DFT results

crystal	case	theory	remark	lower limit of log10 of the uptake-rate ratio Ru(0001)/Ta2O5 at 250 °C	upper limit of log10 of the uptake rate on Ru(0001) over that on Ta2O5 at 250 °C
clean Ru(0001) compared with amorphous Ta2O5 with an OH density of 4.7 nm⁻²	initial uptake of tricarbonyl(trimethylenemethane)ruthenium after the inhibitor trimethoxy(propyl)silane (100 Pa; a layer with a one-molecule gap in each cell wherever it stays), at 10 Pa precursor	transition-state theory on rev-vdW-DF2//r2SCAN+rVV10 (no better than guessing on published processes)	this method missed its lab check on sticking probabilities; first steps on ideal surfaces, not a film's selectivity; one patch of a glass that a learned potential made; the limits are for a further step that takes 1 s or no time; the slab has a lower form; this approach missed its lab check on selectivity; uptake on Ru(0001) may be too high; uptake on Ta2O5 may be too high	10.1	11.6